DFT results

the ordered Sb₂Se₁.₅S₁.₅ (013) surface (Pmc2₁, no. 26) was studied in r²SCAN+rVV10, where its surface energy σ equals 0.29 J m⁻². the C14 HfAl₂ (112̄2) surface was studied in r2SCAN, where its surface energy σ equals 1.81 J m⁻². the ScHfN (0001) surface (P3m1, no. 156) was studied in r2SCAN, where its surface energy σ equals 1.67 J m⁻². the Y₇HfPd₈Bi₈ (210) surface (F4̄3m, no. 216) was studied in r2SCAN, where its surface energy σ equals 1.10 J m⁻². Within r²SCAN+rVV10, the CsKSnBi (110) surface (Pbcm, no. 57) is found to have a surface energy σ of 0.31 J m⁻². Within r2SCAN, the YCuSn (101̄3) surface (P6₃mc, no. 186) is found to have a surface energy σ of 1.29 J m⁻². the LiNiSbO₄ (211) surface (Imma, no. 74) was studied in r2SCAN, where its surface energy σ equals 1.27 J m⁻². Within r2SCAN, the NbSi (211) surface (Pnma, no. 62) is found to have a surface energy σ of 1.59 J m⁻². Within r2SCAN, the Ti₂Ni₂Ga (310) surface (P4₂/mnm, no. 136) (no spin) is found to have a surface energy σ of 2.10 J m⁻². the Tb₂FeCo₃ (101̄1) surface (R3̄m, no. 166) was studied in r2SCAN, where its surface energy σ equals 1.47 J m⁻². the Ba₂ZnAs₂ (130) surface (Ibam, no. 72) was studied in r2SCAN, where its surface energy σ equals 0.50 J m⁻². Within r2SCAN, the Zn₃₂O₁₆TeSe₁₅ (110) surface (I4̄, no. 82) is found to have a surface energy σ of 0.55 J m⁻². Within r2SCAN, the Cr₂Rh₄C (0001) surface (P3̄m1, no. 164) is found to have a surface energy σ of 1.98 J m⁻². Within r2SCAN, the (20-21) surface of CuIr2O6 (P321) is found to have a surface energy σ of 1.53 J m⁻². the hexagonal Sb₂Te (011̄3) surface was studied in vdW-DF3-opt2, where its surface energy σ equals 0.45 J m⁻². The (10-17) surface of RbYO2 (R-3m) was studied in r2SCAN, where its surface energy σ equals 0.65 J m⁻².